crystal & space group & system & theory & remark & theoretical lowest direct bandgap [eV] & observed \\
\hline
matlockite-type BaClF & P4/nmm & - & PBE & - & 5.443 & - \\
BaSnF₄ (barium tetrafluorostannate) & P2₁ & on the lattice of PbSnF4 & HSEsol & - & 5.090 & - \\
ClIO & R-3 & - & r2SCAN+rVV10 & - & 1.719 & - \\
14H-silicon carbide & - & -1.5% biaxial strain in the (10-10) plane & PBE+D3 & - & 2.854 & unstrained SiC (cubic, F-43m): smallest direct gap 6.0 eV (300 K) \\
Al₆AsSb₅ & Pm & -3% uniaxial strain along [100] & HSE06@PBE & - & 1.113 & - \\
Ge₂Mg₄N₈SiSn & P1 & +2.25% shear strain between [001] and [100] & PBE+D3(BJ) & - & 2.567 & - \\
CdGa₄O₈Zn & F-43m & -4.5% biaxial strain in the (001) plane & HSE06@PBE & - & 3.685 & - \\
Zn5SeTe4 & R3m & - & AM05 & - & 0.732 & - \\
MgZnSn2O6 & R3 & - & SCAN & - & 2.447 & - \\
Bi₃SbTe₆ & - & freestanding sheet, +1% biaxial strain in its plane & LDA & - & 1.109 & - \\
CaFe2O4-type CaCo₂O₄ & - & - & r²SCAN & - & 1.223 & - \\
GeSb₂SeTe₃ & Cm & - & HSE06@PBE & doubtful: the step to a band edge, which was taken from another method's bands, may not hold here & 0.296 & - \\
cubic STO & Pm-3m & -2.4% uniaxial strain along [110] & GW (G₀W₀@LDA) & - & 3.619 & unstrained SrTiO3 (cubic perovskite, Pm-3m): smallest direct gap 3.75 eV (Γ-Γ) \\
NaLaTi₂O₆ (sodium lanthanum titanate) & I-42m & -2.25% uniaxial strain along [001], other dimensions held & r²SCAN & - & 2.544 & - \\
AsB₃BiSb & P3m1 & - & PBEsol & - & 0.485 & - \\
ClGa₂ITe₂ & - & freestanding sheet, +1.5% biaxial strain in its plane & PW91 & - & 1.700 & - \\